formula & space group & system & theory & remark & CBM effective mass [m₀] \\
\hline
Mo$_{4}$SSe$_{7}$ & P3m1, No. 156 & (0001) plane strained biaxially by +2%, remaining dimensions unchanged & r²SCAN+D3(BJ) & - & 0.62 \\
Na2HCl & P4/mbm & - & PBE & - & 0.46 \\
K2ClBr & R-3m & -0.5% biaxial strain in the (0001) plane & PBEsol & - & 0.40 \\
alpha-PbO & P4/nmm & +1.5% biaxial strain in the (001) plane & LDA & - & 0.28 \\
Li$_{4}$SrSe$_{2}$Cl$_{2}$ & P4/mmm, No. 123 & - & PBEsol & - & 0.73 \\
aluminum tantalum oxide (AlTaO$_{4}$) & P$\bar{4}$m2, No. 115 & under 4 GPa pressure & r2SCAN & doubtful & 0.87 \\
SnSi$_{6}$C$_{7}$ & R3m, No. 160 & under 4 GPa pressure & PBE & - & 0.43 \\
AgBP$_{2}$S$_{6}$ & - & two-dimensional structure, strained -0.75% along both in-plane axes & PBE & - & 0.70 \\
HfPtS4 & P2/m & -1.5% biaxial strain in the (100) plane & rev-vdW-DF2 & - & 0.41 \\
MgZnSe2 & R-3m & +1% uniaxial strain along [0001] & WC & doubtful: the gap is so narrow that the bands may be inverted & 0.21 \\
indium iodide (InI$_{3}$) & - & two-dimensional structure & r2SCAN & - & 1.31 \\
CsKGe$_{2}$Cl$_{6}$ & P4/mmm, No. 123 & in the unit cell of CsRbGe$_{2}$Cl$_{6}$ & PBEsol & doubtful: the result may have an error that comes from the set-up or the analysis & 0.13 \\
SnSi$_{4}$C$_{5}$ & I$\bar{4}$m2, No. 119 & - & GFN1-xTB (tight binding) & - & 0.44 \\
scandium indium nitride (ScInN$_{2}$) & P3m1, No. 156 & under 5 GPa pressure & PBEsol & - & 0.21 \\
yttrium aluminum vanadium oxide (Y$_{2}$AlVO$_{7}$) & Cm, No. 8 & - & PBEsol & doubtful & 3.48 \\
GeSi$_{2}$N$_{4}$ & P2$_{1}$/m, No. 11 & under 15 GPa pressure & vdW-DF-C09 & - & 0.48 \\
lutetium niobium oxide (LuNbO$_{4}$) & Cmmm, No. 65 & under 1.5 GPa pressure & PBE & - & 0.84 \\
MgCdHF$_{3}$ & Cmcm, No. 63 & biaxially strained by +1.5% in the (001) plane & PBEsol & - & 1.02 \\
cadmium zinc sulfide (CdZnS$_{2}$) & P6$_{3}$mc, No. 186 & biaxially strained by +1% in the (10$\bar{1}$0) plane & GLLB-SC & - & 0.18 \\
lithium tantalum niobium oxide (Li$_{2}$TaNbO$_{6}$) & Fm$\bar{3}$m, No. 225 & under 7.5 GPa pressure & mBJ & doubtful & 0.52 \\
Al$_{2}$SeS & P$\bar{6}$m2, No. 187 & - & PBE+D3(BJ) & - & 0.51 \\
magnesium mercury oxide (Mg$_{3}$HgO$_{4}$) & Cm, No. 8 & - & LDA & - & 0.27 \\
BiSbSe$_{3}$ & Cm, No. 8 & - & r²SCAN+D3(BJ) & - & 0.15 \\
cesium niobium oxide (Cs$_{3}$NbO$_{8}$) & I$\bar{4}$2m, No. 121 & - & PBE & - & 1.93 \\